Computed values

## CsTiO6Cl [P312], under biaxial strain of +1.2% in the (0001) plane
r²SCAN-L results
computed Eg: 1.10 eV

## Ga3Al4P6Sb [R3m]
LDA results
electronic density of states near the Fermi level (within about 0.4 eV): 0.061 states/eV per atom